{"formula": "AlN(0001) with 0.75 ML OH and 0.25 ML H2O together capping every top Al atom", "case": "B atom (bonded to 3 Cl, and to O of the surface) of intact adsorbed BCl3, 1.00 nm⁻² coverage", "xc": "r2SCAN+rVV10", "remark": "the slab has an unscreened polarization field; the surface is metastable, as it has a lower form; a bond of the surface opens", "shortest B–Cl bond length [Å]": 1.91, "longest B-Cl bond distance [Å]": 1.96, "r(B_ads–O_surf) [Å]": 1.35, "height relative to the topmost heavy atom of the surface before adsorption [Å]": 1.4}
{"formula": "clean β-Ga2O3(010) surface", "case": "B atom (in BCl2; bonded to 2 Cl, and to 2 O of the surface) of reacted BCl3 (split into BCl2 (on Ga and O) and Cl (on Ga)), 0.73 nm⁻² coverage", "xc": "r2SCAN+rVV10", "remark": "the surface is metastable, as it has a lower form; other products may be lower", "shortest B–Cl bond length [Å]": 1.81, "longest B-Cl bond distance [Å]": 1.99, "d_min(B_ads–O_surf) [Å]": 1.44, "maximum B–O bond distance to the substrate [Å]": 1.49, "height relative to the topmost heavy atom of the surface before adsorption [Å]": 0.9}